Simulation summary

pristine Rh(111), surface Rh atom (bonded to 9 Rh, and to C of the adsorbate; level with the adsorbate-free surface's top heavy atom; one of 3 alike) beside reacted AlMe2(OiPr) (split into C4H10AlO (on Rh) and CH3 (on Rh)), adsorbed at an areal density of 1.01/nm²
functional: r2SCAN ΔSCF on r2SCAN+rVV10 geometries
remark: its lab check passed, but had no case like this; other products may be lower
BE(Rh 3d5/2) relative to the Fermi edge with single-line experimental calibration: 306.98 eV
Rh 3d5/2 binding energy shift relative to the substrate peak: -0.24 eV
Rh 3d5/2 XPS shift due to initial-state effects, measured from the substrate's own peak: -0.31 eV
Rh 3d5/2 XPS shift due to final-state effects, measured from the substrate's own peak: 0.07 eV